Within vdW-DF2, Hf(OiPr)4 adsorbed on Mo(110), with half a layer of O in threefold hollows (2×1) (molecular adsorbate, areal density 0.55 nm⁻²) is found to have a shortest Hf-O bond length between adsorbate and surface of 2.20 angstrom.

Within r²SCAN+rVV10, HfCp(NMe2)3 adsorbed on Ir(111), with a quarter layer of O in fcc hollows (2×2) (molecular adsorbate, areal density 0.98 nm⁻²) is found to have a shortest Hf-O bond length between adsorbate and surface of 2.25 angstrom, a shortest H-Ir bond length between adsorbate and surface of 1.73 angstrom, a largest change in C–H bond distance upon adsorption of 0.178 angstrom, a largest change in Hf–N bond distance upon adsorption of 0.145 angstrom and a largest change in C–N bond distance upon adsorption of -0.098 angstrom.

Hf(OEt)4 adsorbed on α-cristobalite SiO2(101) with 4.9 single silanols per nm² (molecular adsorbate, areal density 0.61 nm⁻²) was studied in r²SCAN+rVV10 (remark: at best metastable, as a reacted form is lower in r2SCAN+rVV10), where its shortest Hf-O bond length between adsorbate and surface equals 2.39 angstrom, its length of the shortest O-H···O H-bond, measured from the surface H atom to the acceptor equals 1.60 angstrom, its largest change in Hf–O bond distance upon adsorption equals 0.106 angstrom and its largest change in C–O bond distance upon adsorption equals 0.027 angstrom.